First-principles data

Sn2PbSi [P3m1]
functional: r2SCAN
formation enthalpy: 0.21 eV per atom

InGa2 [Fd-3m, No. 227], on the lattice of MgGa2
functional: PBEsol
density of states N(E) averaged over approximately E_F ± 0.2 eV: 0.391 states/eV per atom